Calculated properties

CrMnAs2 [Pmc21, #26], (010)-oriented surface, 18.2 Å slab; PBEsol; density of states N(E) averaged over approximately E_F ± 0.2 eV 0.645 states/eV per atom; spin polarization P close to the Fermi level -6.53 %
CoFe [R-3m, #166], (10-10)-oriented surface, 5.7 Å slab; PBE; density of states N(E) averaged over approximately E_F ± 0.2 eV 1.072 states/eV per atom; spin polarization P close to the Fermi level -68.33 %; largest local magnetic moment (spin contribution) 2.849 μB